[a learned potential, on slabs that it relaxed and DFT didn't] CsC7Bi3 (P-6): average surface energy of the equilibrium crystal shape from slabs relaxed with a machine-learned potential rather than DFT = 0.39 J m-2, Wulff area fraction of the main facet family from slabs relaxed with a machine-learning potential but not with DFT = 75 %, flatness of the equilibrium crystal shape from slabs relaxed with a machine-learning potential rather than DFT = 7.37, Wulff shape elongation (MLIP-relaxed slabs, no DFT relaxation) = 1, Wulff particle sphericity Ψ (surface slabs relaxed by a machine-learning force field, not DFT) = 0.53
[r²SCAN+rVV10] PbGaF7 (C2/m): density ρ = 6.45 g/cc, ΔE vs. competing phases = 24 meV/atom, cohesive energy = 3.83 eV atom⁻¹
[HSE06] Ca6NiCu5As6 (P-62m): magnetic moment per atom = 0.00 μB per atom
[an optimally tuned hybrid with spin-orbit coupling] Mg3SiTe (R-3m): calculated band gap E_g = 1.18 eV
[HSE06] Li3Cu3Zn2Al6SeS13 (P1): calculated E_gap with SO coupling = 3.02 eV, ΔE vs. competing phases = 42 meV/atom
[r2SCAN] Pb2Al6SnSi6O24 (P-3): flatness of the equilibrium crystal shape = 3.56, dominant facet family's share of the equilibrium crystal shape (ECS) area = 61 %, area-averaged γ of the equilibrium crystal shape (ECS) = 0.50 J m-2, E_form (5 nm NP) = -2.793 eV atom⁻¹
[r2SCAN] Fe4Co2GaSb2 (Cmcm): density ρ = 7.64 g/cc, ΔE vs. competing phases = 228 meV/atom, cohesive energy = 3.94 eV atom⁻¹, total density of states (TDOS) at E_F = 0.46 per eV per atom
[r2SCAN] Tm6Ni13Zn3 (R-3m), C interstitial defect (remark: 4f moments left out): C binding energy (one added atom) = -0.17 eV, excess volume of the cell with one added C atom over the pristine cell = 11.0 Å³, change in total magnetization of the cell upon insertion of one C atom = 0.00 μ_B
[r²SCAN+D4] BiCu2SbS4 (Pm): calculated band gap E_g = 0.58 eV
[r2SCAN] Zn2Sc3In5Sn2O18 (P3): modulus of rigidity = 75 GPa, Young's modulus = 198 GPa
[r²SCAN+U] Sn8W8O33 (P1), neutral O vacancy, O-rich: defect formation energy = 1.14 eV
[r²SCAN+rVV10] C4N5S3 (P2_1/c): density ρ = 2.25 g/cc, ΔE vs. competing phases = 297 meV/atom, cohesive energy = 5.06 eV atom⁻¹
[r2SCAN] Ag8PbMg16ZnGa6S32 (P-42m), (110) surface: surface energy γ = 0.59 J m-2
[r2SCAN] ZrW2B3 (Cmcm), (041) surface: surface energy γ = 3.05 J m-2
[r²SCAN+rVV10] Hf3AgTe (Cmcm), (010) surface: work function φ = 3.68 eV
[HSE06] Nd4C3O4 (P2/m) (remark: 4f levels left out): calculated band gap E_g = 1.38 eV
[r2SCAN] Fe6AlB6 (Cmmm): magnetic moment per atom = 0.83 μB per atom
[r2SCAN] Ta2C (tantalum hemicarbide) (Pbcn), (102) surface: work function φ = 4.59 eV
[r2SCAN] LuAlO3 (LuAP) (P6_3/mmc): magnetic moment per atom = 0.00 μB per atom
[r2SCAN] Fe2O3 (ferric oxide) (Imm2), (100) surface: surface energy γ = 0.82 J m-2; vs observed: Fe2O3 (R-3c): mean surface energy 1.35 J/m² (300 K)
[r2SCAN] Ni2Cu4Sn5 (C2/c): volume = 16.9 Å³ per atom
[r2SCAN] Zn2SiO5 (Imm2): density ρ = 3.65 g/cc, ΔE vs. competing phases = 115 meV/atom, cohesive energy = 4.60 eV atom⁻¹
[r2SCAN] Sr2CaNiCu2 (Cmcm): bulk modulus B_0 = 32 GPa
[r2SCAN] Ta4BSe8 (R3m): volume = 20.4 Å³ per atom
[G₀W₀@r²SCAN] Sc2IF5 (Cmmm): calculated E_g,dir − E_g (G0W0, no excitonic effects) = 0.00 eV
[r²SCAN+rVV10] SiBCP (P3m1): density ρ = 3.03 g/cc, ΔE vs. competing phases = 137 meV/atom, cohesive energy = 5.87 eV atom⁻¹
[r2SCAN] CsNb2O4 (Pmmn), (100) surface: DFT-r2SCAN CO adsorption energy = -0.36 eV
[r2SCAN] Mg3Ta2Mo2Si2N10 (P-3m1), spin-paired calculation: density ρ = 7.03 g/cc, cohesive energy = 5.85 eV atom⁻¹, total density of states (TDOS) at E_F = 0.273 per eV per atom
[r2SCAN] La4FeIr5 (C2/m): volume = 21.8 Å³ per atom
[r2SCAN] Rb2CdO2 (Pbcn): calculated band gap E_g = 1.83 eV
[HSE06] Li2CuAlP2 (P-4m2): calculated band gap E_g = 1.44 eV
[r²SCAN, from the Fermi surface] MoAlSi (P3_212): direction-averaged plasma frequency = 2.98 eV